Simulation summary

compound	space group	case	experimental value	theory	remark	result
GeMgN₂	No. 166	neutral nitrogen monovacancy, 28-site supercell, all Δμ = 0 relative to the elemental phases	-	DFT (PBE)	doubtful: it includes the strain energy of another functional's geometry	E_f 3.35 eV
Rb5H4Cl	I4/mmm	(001) surface, 12.4 Å film	-	PET-OMat-S (machine-learned potential)	-	specific surface energy 0.09 J/m2
MoReS₄	No. 51	freestanding sheet, thickness 1 layer	-	PBE+D3(BJ)	-	ΔEf -0.60 eV atom⁻¹
hexagonal Si₂V	-	(0001) face, 6.4 Å thick film	bulk Si2V (P6222): band gap 0 eV (a metal, no gap)	DFT (r2SCAN)	-	calculated band-gap energy 0.00 eV
Mo₂W	No. 69	(001) face, 19.9 Å thick film	-	DFT (PBEsol)	-	workfunction 4.66 eV
In4Al3GaS3Se5	Pm	-	-	PBE+D3(BJ)	-	ρ_calc 4.429 g cm⁻³; average distance from each atom to its closest neighbor 2.456 angstrom; lattice constant a 6.618 angstrom; b-axis lattice constant 3.813 angstrom; c 16.36 angstrom; conventional unit-cell parameter β 90.25 deg
Ge₂MoSi₂W	No. 1	-	-	SevenNet-l3i5 (machine-learned potential)	-	average volume per atom 14.5 Å^3/atom
AlInSb₂	No. 156	(112̄0) face, 6.7 Å thick film	-	DFT (PBEsol)	-	VBM depth below vacuum 4.98 eV
CaLi₂	-	(101̄0)-oriented film, t ≈ 11 Å, outermost Ca atoms replaced with Sr	-	DFT (PBE)	-	average DOS within approximately ±0.2 eV of the Fermi level 0.723 states/eV per atom
Al₂PSb	No. 115	-	-	PET-MAD-S 1.6 (machine-learned potential)	-	average volume per atom 24.7 Å^3/atom
AsPTa	No. 12	(010) face, 6.7 Å thick film	-	DFT (r2SCAN)	-	specific surface energy 1.86 J/m2
Cu₃NaSe₄Ti	No. 215	-	-	DFT (PBE)	-	average volume per atom 23.0 Å^3/atom
AlCrMo	No. 107	(110) face, 4.3 Å thick film	-	DFT (PBEsol)	doubtful	workfunction 4.79 eV
PtTe2	P-3m1	(10-10) surface, 3.5 Å film	-	DFT (PBEsol)	-	VBM depth below vacuum 4.68 eV
NiCu2	Immm	(010) surface, 14.1 Å film	-	DFT (PBEsol)	-	average DOS within approximately ±0.2 eV of the Fermi level 0.752 states/eV per atom
tetragonal CrB	I41/amd	(110) surface, 5.1 Å film	-	DFT (r2SCAN)	-	average distance from each atom to its closest neighbor 1.925 angstrom; slab thickness between the outermost nuclei 4.142 angstrom; shortest interatomic distance 1.731 angstrom